formula & space group & case & method & result \\
\hline
Y4TaN5 & I4, #79 & point defect As_N (6-fold site), 1 out of 20 & MACE-MPA-0 (machine-learned potential) & substitution energy 3.13 eV \\
BaIrIn2 (110) & Cmcm, #63 & 4.1-Å-thick slab & r2SCAN & surface energy 0.76 J/m2 \\